First-principles data

Task: estimate the hybrid DFT (HSE06) result for tetragonal BaIn$_2$Te$_4$ (100) [I422] (16.9 Å slab).
Answer: conduction band minimum below the vacuum level 4.02 eV

Task: estimate the DFT (r2SCAN) result for trigonal CsKZn$_2$As$_2$ (11$\bar{2}$0) [P$\bar{3}$m1] (10.5 Å slab).
Answer: conduction band minimum below the vacuum level 2.34 eV

Q: What does DFT (PBEsol) give for orthorhombic CsClF$_2$ (001) [Pnnm] (9.7 Å slab)?
A: The conduction band minimum below the vacuum level is 2.86 eV.

Q: What does hybrid DFT (HSE06) give for tetragonal Ba$_2$YO$_3$F (100) [P4/nmm] (4.3 Å slab)?
A: The conduction band minimum below the vacuum level is 0.91 eV.